RhPdNi₂Sn₂ (P4mm) was studied in PET-OMat-S (machine-learned potential), where its lowest zone-centre optic mode frequency (negative when imaginary) equals 58.84 cm-1.
Within PET-OMat-S (machine-learned potential), Os₃Pd₄ (C2/m) is found to have a lowest zone-centre optic mode frequency (negative when imaginary) of 63.02 cm-1.
Within MACE-MPA-0 (machine-learned potential), Fe14CoPd (I4/mmm) is found to have a lowest zone-centre optic mode frequency (negative when imaginary) of 141.0 cm-1.
Within r2SCAN+D3(BJ), C4H8N10O8 (P-1) (at 2 GPa) is found to have a lowest zone-centre optic mode frequency (negative when imaginary) of 65.31 cm-1.
Within Stillinger-Weber (force field), Hg₂Cd₃Se₃Te₂ (Cm) is found to have a lowest zone-centre optic mode frequency (negative when imaginary) of 48.46 cm-1.
Ga₄B₃As₇ (R3) was studied in MACE-MPA-0 (machine-learned potential), where its lowest zone-centre optic mode frequency (negative when imaginary) equals 77.21 cm-1.
Within MACE-MPA-0 (machine-learned potential), Hf₆Ga₂B (P4/mmm) is found to have a lowest zone-centre optic mode frequency (negative when imaginary) of 52.09 cm-1.
CaAg₆Sb₂ (P4/mmm) was studied in PBEsol, where its lowest zone-centre optic mode frequency (negative when imaginary) equals 58.86 cm-1.